## Cd3ZnS4 (space group R-3m)
r2SCAN+SOC results
remark: doubtful: it includes the strain energy of another functional's geometry
E_f: -0.71 eV atom⁻¹

## Mg2Se2TeZn (space group Cmc21, No. 36)
DFT-HSE06 results
E_f: -1.11 eV atom⁻¹